First-principles data

| formula | space group | case | theory | remark | result |
|---|---|---|---|---|---|
| Hf₅C₄N | Immm, no. 71 | - | r²SCAN | - | a-axis lattice constant 3.270 angstrom; unit-cell parameter b 4.612 angstrom; cell parameter along the c axis 16.35 angstrom; calculated density 12.86 g/cm^3; average nearest-neighbor distance 2.289 angstrom; shortest interatomic distance 2.271 angstrom |
| AlGa₄P₂As₃ | Cm, no. 8 | - | GFN1-xTB (tight binding) | - | cell volume per atom 23.0 A^3/atom |
| Sr₂Au₃Zn₄Al | C222, no. 21 | silver atom occupying a gold lattice site (5-fold site), 1 in 9 | r²SCAN | doubtful: the cells may differ in a second way, such as a distortion that only some of them made, so their differences needn't come from the stated change | substitution energy E_sub 0.96 eV |
| Sb₂SeTe₂ | P2₁/m, no. 11 | neutral vacant antimony site (next to 1 Se and 5 Te), 40-atom cell, from the pure elements | HSE06+D3(BJ) | doubtful: it includes the strain energy of another functional's geometry | ΔEf 2.01 eV |
| Ba2SnSiS6 | C2 | - | PBEsol | - | E_onset (α = 10 μm⁻¹) 2.786 eV; optical reflectivity at a wavelength of 589 nm 23.11 %; n(589 nm) 2.851; k at 589 nm 0.030; n(193 nm) 2.219; k at 193 nm 1.937 |
| Ba₂Ta₅Nb₃O₁₂ | Fmmm, no. 69 | - | TM | doubtful: it includes the strain energy of another functional's geometry | formation enthalpy -2.54 eV per atom |
| TaSn₂S₄Se₂ | P1, no. 1 | neutral vacant tin site (next to 3 S and 3 Se), 36-atom cell, from the pure elements | rVV10 | - | ΔEf 2.39 eV |
| Pd₂Au₂Cu(110) slab | C2/m, no. 12 | 3.5 Å film | PBEsol | - | surface energy per unit area 1.68 J/m² |
| CsCl-type ruthenium monoaluminide | - | lead atom occupying a ruthenium lattice site, 1 in 16 | PBEsol | - | electronic DOS in a window of about ±0.4 eV centered on the Fermi energy 0.635 states/eV per atom |
| C4N2H12Cl | P21/c | - | r²SCAN | - | average distance from Cl to its 3 nearest neighbors 2.247 angstrom |
| scheelite-type strontium molybdate(VI) | - | gadolinium atom occupying a molybdenum lattice site, 1 in 4 | r²SCAN | - | net spin magnetic moment per cell 4 Bohr magnetons; maximum local spin moment 6.718 Bohr magnetons |
| W₂Ir₉Pt | P4/mmm, no. 123 | neutral vacant iridium site (site 4 of 4), 48-atom cell, from the pure elements | PBEsol | - | ΔEf 2.47 eV |